* tetragonal CaLa2ThN4 (space group I4/mmm, tetragonal): PET-OMat-S (machine-learned potential) lowest zone-center optical phonon frequency (negative if imaginary) 86.67 cm-1
* orthorhombic Fe3Al2B2 (110) surface (space group Cmmm, orthorhombic), film 14.2 angstroms in thickness: PBEsol density of states within about 0.2 eV of the Fermi energy 0.690 states/eV per atom, spin polarization near the Fermi level -1.14 %, largest on-site spin moment 1.472 μB
* cubic V6RhSi (space group Pm-3, cubic), substitutional tin impurity at the silicon site (Sn_Si), 1 out of 4: PBEsol energy of substitution 1.71 eV
* TiMoAl4 (space group I-4m2), Mn substituting for Mo, 1 in 4: r2SCAN a-axis lattice constant 3.913 Å, c lattice constant 23.92 Å, ⟨d_NN⟩ (dopant site, 12-fold coordination) 2.774 Å, change in average atomic volume -0.136 %
* Cd4HgSe5 (space group I-4m2), (100) surface, 6.5 Å film: LDA ionization potential 5.65 eV
* monoclinic Ta3W3B4 (space group Cm, monoclinic): vdW-DF3-opt2 density of states within about 0.4 eV of the Fermi energy 0.330 states/eV per atom
* Ba2SnTe3 (space group C2/c), (001) surface, 4.5 Å film: HSE06 surface formation energy 0.37 J m⁻²
* Hf4NbW3C6 (space group P1): r2SCAN density of states within about 0.4 eV of the Fermi energy 0.352 states/eV per atom, enthalpy of mixing ΔH_mix from the C2/m end members Hf2W2C3 and Hf2Nb2C3 -0.477 meV/atom
* monoclinic Ag2Cu3F8 (110) surface (space group C2/m, monoclinic), film 15.3 angstroms in thickness: HSE06 (remark: doubtful: the cells may differ in a second way, such as a distortion that only some of them made, so their differences needn't come from the stated change) calculated E_g 3.41 eV
* orthorhombic Hf2IrPd (space group Cmcm, orthorhombic): N12 (remark: doubtful: it includes the strain energy of another functional's geometry) formation energy per atom -0.81 eV atom⁻¹
* monoclinic Rb2ZrCl2I4 (001) surface (space group C2/m, monoclinic), film 19.2 angstroms in thickness: r2SCAN surface formation energy 0.06 J m⁻²
* tetragonal U2Co2Sn (100) surface (space group P4/mbm, tetragonal), film 7.2 angstroms in thickness: LDA net magnetic moment μ 0.52 Bohr magnetons per atom
* Zr3V2C5 (space group C2/m), neutral C vacancy (next to 1 V and 5 Zr), 30-atom cell: r2SCAN+D3(BJ)-ATM density of states within about 0.4 eV of the Fermi energy 0.367 states/eV per atom
* orthorhombic Ag4Ga3 (space group Fmm2, orthorhombic): r2SCAN average volume per atom 17.3 Å³ per atom
* AgCuAu2Sn2 (space group Cmme): LDA (remark: doubtful: it includes the strain energy of another functional's geometry) formation energy per atom -0.04 eV atom⁻¹
* rhombohedral MgMn2F6 (0001) surface (space group R-3, rhombohedral), film 15.2 angstroms in thickness: r2SCAN largest on-site spin moment 4.417 μB
* tetragonal Hf4FeGa (space group P4/mcc, tetragonal): HSE03 density of states within about 0.4 eV of the Fermi energy 0.729 states/eV per atom
* tetragonal ordered GaP0.75Sb0.25 (space group I-42m, tetragonal): HSE06 calculated E_g 1.63 eV
* monoclinic ordered AlP0.4As0.6 (space group C2, monoclinic): r2SCAN calculated E_g 1.82 eV
* tetragonal SrNbIr2Al (space group I-4m2, tetragonal), neutral iridium interstitial (Ir_i), 25-atom simulation cell, with respect to the elemental phases: PBEsol E_form 1.74 eV
* orthorhombic ZnSiN2 (space group Pna21): DD-RSH-CAM calculated widest DOS gap near the Fermi level E_F 5.653 eV, calculated E_LUMO − E_HOMO 5.653 eV
* hexagonal RbZnP (11-20) surface (space group P63/mmc, hexagonal), film 8.1 angstroms in thickness: LDA calculated E_g 1.03 eV
* orthorhombic BaPdZn2 (001) surface (space group Cmcm, orthorhombic), film 11.3 angstroms in thickness: r2SCAN surface formation energy 0.74 J m⁻²
* trigonal CoAl11 (space group P-3m1, trigonal), neutral aluminum monovacancy (V_Al) (site 4 of 6), 48-atom simulation cell: PBEsol average outward displacement of the defect's nearest neighbors -0.029 Å, maximum host-atom displacement 0.065 Å